Task: estimate the HSE06 result for In on the Au site (In_Au) in La2AuGe [P4/mmm] (substitution level 1/8) (remark: doubtful: it relaxed to a cell whose proportions differ from the given one's by over 8%).
Answer: substitution energy 0.6 eV

Q: What does PBEsol give for Al on the Ga site (Al_Ga) (site 1 of 3) in Ga7Te10 [R32] (substitution level 1/14)?
A: The substitution energy is 0.0 eV.

Task: estimate the HSE06 result for Na on the Ti site (Na_Ti) in rock-salt titanium carbide (substitution level 1/16).
Answer: substitution energy 8.8 eV

Task: estimate the PBEsol result for Ni on the Cu site (Ni_Cu) in K2CuP [Cmcm] (substitution level 1/8).
Answer: substitution energy 0.6 eV

Task: estimate the rVV10 result for Ir on the Pt site (Ir_Pt) in PtTe [R-3m] (substitution level 1/14) (remark: doubtful).
Answer: substitution energy 0.8 eV

Task: estimate the SevenNet-0 (machine-learned potential) result for Au substituting for Fe (site 2 of 4) in Fe13Ge3 [Pm-3m] (1 in 26).
Answer: substitution energy 0.9 eV

Task: estimate the r2SCAN result for Sb substituting for Bi in CsBiO2 [C2/c] (1 in 8).
Answer: substitution energy -0.7 eV

Q: What does BEEF-vdW give for Sb on the Pt site (Sb_Pt) (10-fold site) in Pt2Ge [P31m] (substitution level 1/18)?
A: The substitution energy is 1.2 eV.

Q: What does MACE-MPA-0 (machine-learned potential) give for Se on the Te site (Se_Te) (site 2 of 3) in Sc3SiTe2 [C2/m] (substitution level 1/12)?
A: The substitution energy is -0.7 eV.

Q: What does PBEsol give for Ba on the Rb site (Ba_Rb) in RbKCuAs [P21/m] (substitution level 1/8)?
A: The substitution energy is 0.0 eV.

Q: What does PET-MAD-S 1.6 (machine-learned potential) give for Sc on the Nb site (Sc_Nb) in A15 Nb3Rh (substitution level 1/24)?
A: The substitution energy is 0.2 eV.

Q: What does HSE06 give for In on the Ag site (In_Ag) in Mg3Ag2Ga9 [C2/m] (substitution level 1/4)?
A: The substitution energy is 0.8 eV.

Q: What does PET-OMat-S (machine-learned potential) give for Hg on the Cu site (Hg_Cu) (site 2 of 3) in Ag3Cu3P2S8 [P1] (substitution level 1/6)?
A: The substitution energy is 1.0 eV.

Task: estimate the PET-OMat-S+D3(BJ) (machine-learned potential) result for Sn on the Bi site (Sn_Bi) in SrBi2O4 [R-3m] (substitution level 1/8).
Answer: substitution energy -0.4 eV

Q: What does PET-OMAD-S (machine-learned potential) give for Bi substituting for Se (next to 3 Ta) in HfTaS2Se2 [Cm] (1 in 12) (remark: doubtful: it includes the strain energy of another functional's geometry)?
A: The substitution energy is 2.0 eV.

Q: What does MACE-MPA-0 (machine-learned potential) give for Si on the Co site (Si_Co) in D019 WCo3 (substitution level 1/18)?
A: The substitution energy is -0.4 eV.

Task: estimate the PBEsol result for Mn on the Ni site (Mn_Ni) (14-fold site) in ScNi5Al4 [P4/mmm] (substitution level 1/20).
Answer: substitution energy 1.0 eV

Q: What does vdW-DF3-opt2 give for Pb on the In site (Pb_In) in In3Te4 [P-43m] (substitution level 1/12) (remark: doubtful: it includes the strain energy of another functional's geometry)?
A: The substitution energy is -0.1 eV.

Task: estimate the LDA result for Cd on the Mg site (Cd_Mg) in double perovskite MgLa2GeO6 (substitution level 1/4) (remark: doubtful: it includes the strain energy of another functional's geometry).
Answer: substitution energy 4.7 eV

Task: estimate the PBEsol result for Nb on the Ti site (Nb_Ti) in B2 TiRu (substitution level 1/16) (remark: doubtful).
Answer: substitution energy 1.0 eV

Task: estimate the PET-MAD-S 1.6 (machine-learned potential) result for vanadium on the Hf site (site 2 of 2) in Hf5NbN6 [R32] (substitution level 1/20).
Answer: substitution energy 1.7 eV

Task: estimate the PBEsol result for Sb on the Sn site (Sb_Sn) in Na2CoSnO4 [P2/m] (substitution level 1/4).
Answer: substitution energy 1.2 eV

Task: estimate the LDA result for Zn substituting for Si in TiSi2 [P3212] (1 in 18) (remark: doubtful: it includes the strain energy of another functional's geometry).
Answer: substitution energy 1.4 eV

Task: estimate the PET-OMAD-S (machine-learned potential) result for As substituting for Sb (site 1 of 2) in Sc8SnSb5 [I-4] (1 in 10).
Answer: substitution energy -0.5 eV